First-principles data

| Formula | Symmetry | Case | Theory | Remark | Result |
|---|---|---|---|---|---|
| Ti4VCN4 | #160 | O_{N} (site 3 of 4), O doping level: 8.33% | PBE | - | unit-cell parameter a 3.005 Å; lattice parameter c 36.83 Å; mean distance between the dopant and its 6 nearest neighbours 2.241 Å; atomic volume change ΔΩ/Ω0 0.795 % |
| Li4Na2HgPb | #123 | Li_{Hg}^{0}, periodic cell with 32 atoms | r2SCAN | - | electronic density of states near the Fermi level (within about 0.4 eV) 0.364 states/eV per atom |
| (11-20) Ga2AlPAs2 surface | #156 | 7.9 Å slab | PBEsol+D3 | - | IP 5.18 eV |
| SnSi2GeO8 | C2 | - | r2SCAN | doubtful: it includes the strain energy of another functional's geometry | enthalpy of formation -2.32 eV per atom |
| BaAlSi | #187 | Ca_{Ba}, 1 in every 8 substituted | PBEsol | - | substitution energy E_sub 0.23 eV |
| CaMgTi4O8 | Amm2 | - | revPBE | - | electronic density of states near the Fermi level (within about 0.4 eV) 0.436 states/eV per atom; spin polarisation near the Fermi level 12.89 %; maximum spin magnetic moment on a single atom 0.208 μB; energy relative to the composition-weighted average of CaTi2O4 and MgTi2O4 in their Cmcm forms 9.068 meV per atom |
| (10-10) CoZn surface | #191 | 11.3 Å slab | PBE | - | E_vac − EF 4.54 eV |
| Co5Ni3Ge5Si3 | #6 | - | PBE | - | electronic density of states near the Fermi level (within about 0.4 eV) 0.465 states/eV per atom |
| CdGa4As4S | #160 | - | PET-OMat-S (machine-learned potential) | - | atomic volume 24.3 Å³ per atom |
| ZrSn2GeO8 | #82 | - | r2SCAN | doubtful: it includes the strain energy of another functional's geometry | enthalpy of formation -2.23 eV per atom |
| Si3N4 | - | (0001)-oriented slab, thickness ≈ 7 Å, P substituted for the outermost N | HSE06@PBE | - | calculated Eg (direct) 3.075 eV |
| Sn2Pb2Si4C5Ge3 | Pm | - | r²SCAN+SOC | doubtful: it includes the strain energy of another functional's geometry | enthalpy of formation 0.57 eV per atom |
| GeBi2Sb2Te7 | #156 | V_{Sb}^{0} (site 2 of 2), 36-atom supercell, referenced to the pure elements | r²SCAN+rVV10 | doubtful: it includes the strain energy of another functional's geometry | energy of formation 2.03 eV |
| (010) ordered In0.25Ga0.75As surface | #8 | 6.1 Å slab | PBEsol | - | IP 5.30 eV |
| Sr4SSe3 | R-3m | (10-10) surface, 6.3 Å film | PBEsol | - | average distance from each atom to its closest neighbor 2.890 Å; z_max − z_min of the slab's atomic positions 8.014 Å; minimum interatomic distance 2.724 Å |
| MgSiAs2O8 | #38 | - | r2SCAN | - | unit-cell parameter a 5.798 Å; lattice parameter b 6.396 Å; lattice parameter c 7.230 Å |